| Formula | Symmetry | Theory | Remark | Result |
|---|---|---|---|---|
| Ba6S5 | C2/m | r2SCAN+rVV10 | - | volume per atom 35.3 Å^3/atom |
| Tl2ZnGeSe4 | I-42m | r2SCAN+rVV10 | - | EFG tensor eigenvalue Vzz for Tl -4.10 ×10²¹ V/m²; Tl quadrupolar asymmetry parameter ηQ 0.23; EFG tensor eigenvalue Vzz for Zn -1.83 ×10²¹ V/m²; Zn quadrupolar asymmetry parameter ηQ 0.00; size of the Zn NMR quadrupolar coupling CQ 5.41 MHz; maximum zinc nuclear quadrupole resonance (NQR) frequency 1.62 MHz |
| TiPd2Au2 | C2/m | r2SCAN meta-GGA | - | average Bader volume of Ti 9.7 Å³; average Bader volume of Pd 16.4 Å³; average Bader volume of Au 18.5 Å³ |
| MnPd10 | C2/m | r2SCAN meta-GGA | - | Mn–Pd nearest-neighbor distance 2.73 Å; shortest Pd–Pd distance 2.74 Å |
| Pt3AlO8 | R-3m | r2SCAN+rVV10 | - | EFG tensor eigenvalue Vzz for Al 2.16 ×10²¹ V/m²; Al quadrupolar asymmetry parameter ηQ 0.00; size of the Al NMR quadrupolar coupling CQ 7.65 MHz; maximum aluminum nuclear quadrupole resonance (NQR) frequency 2.30 MHz |
| V4W4Mo3 | C2/m | r2SCAN meta-GGA | metallic, and in good metals electrons carry most of the heat | bulk modulus divided by modulus of rigidity 2.64; longitudinal sound velocity vL 5.63 km/s; transverse elastic wave velocity vt 2.82 km/s; average elastic wave velocity vm 3.17 km/s; Debye temp. 384 K; minimum lattice thermal conductivity κ_min 1.0 W/m-K |
| CrPaCl6 | C2/m | HSE06 hybrid DFT | - | maximum absolute local magnetic moment on Cr (atomic-sphere integration) 3.46 μB; maximum absolute local magnetic moment on Pa (atomic-sphere integration) 0.93 μB |
| LiNpTi2O8 | C2/m | r2SCAN + spin-orbit coupling | - | spin-splitting energy ΔE (VB) 0.00 meV; valence-band spin-splitting coefficient α 0.00 eV Å; CB spin splitting 0.00 meV; spin-splitting coefficient αCB 0.00 eV Å |
| GdCoTeO6 | P-31c | r2SCAN+U | - | electron effective mass 5.40 m_e |
| Ni4Zn3 | R-3 | r2SCAN meta-GGA | - | orbital-resolved DOS at EF for Ni 3d (eV⁻¹ per Ni atom) 0.77; orbital-resolved DOS at EF for Zn 3d (eV⁻¹ per Zn atom) 0.010 |
| Sr4IrPd | C2/c | r2SCAN meta-GGA | - | EFG tensor eigenvalue Vzz for Pd 2.80 ×10²¹ V/m²; Pd quadrupolar asymmetry parameter ηQ 0.94; size of the Pd NMR quadrupolar coupling CQ 44.7 MHz; maximum palladium nuclear quadrupole resonance (NQR) frequency 11.9 MHz |
| Ba2InMoO6 | R-3m | HSE06 hybrid DFT | - | computed bandgap 1.49 eV |
| Ag4AuIn | C2/m | r2SCAN meta-GGA | - | ρλ along the worst axis 10.7 ×10⁻¹⁶ Ω m² |
| BeGeAsP | Cc | r2SCAN meta-GGA | - | G 64.5 GPa; elastic modulus 154 GPa; Poisson ratio 0.19; density ρ 4.19 g cm⁻³; bulk modulus (K) 83.7 GPa; elastic anisotropy (universal index) 0.27 |
| AgMnInCl6 | P42nm | r2SCAN+U | - | largest on-site spin moment (sphere-integrated) 4.51 μB; E(best non-AM order) − E(best AM order) -1.1 meV per magnetic atom |
| Zr2Pt9Au | P4/mmm | r2SCAN meta-GGA | - | ħω_p (intraband, unscreened) 4.33 eV; minimum Drude plasma frequency over polarization directions 3.42 eV; solar absorptance αs (opaque) 39 %; visible light transmittance of a 10 nm film 11 %; spectral width of the indefinite-permittivity range 0.00 eV; interband ε2 averaged over 800–2500 nm 31 |